{"formula": "InGaZnO4", "sg": "#10", "case": "Cr-for-Ga substitution (CrGa), Ga and Zn ordered in rows, charge 0, spin 3/2, about Cs symmetry, nucleus: In with 6 O at 2.15 to 2.21 Å, 3.63 Å from the atom with the most spin, mean of 2 alike", "xc": "DD-PBE0 on HSE06 geometries", "remark": "the sign means little, as η is near 1", "e²Qq/h of ¹¹⁵In [MHz]": 152}
{"formula": "bixbyite In2O3", "sg": "#206", "case": "Y-for-In substitution (YIn), charge +1, spin 1/2, on the In site with 6 O at a mean 2.19 Å, about C2 symmetry, nucleus: In with 5 O at 2.10 to 2.20 Å, 2.53 Å from the atom with the most spin, mean of 2 alike", "xc": "PBEsol on HSE06 geometries", "e²Qq/h of ¹¹⁵In [MHz]": -116, "integrated spin magnetization in the atom's Voronoi volume [electrons]": 0.000}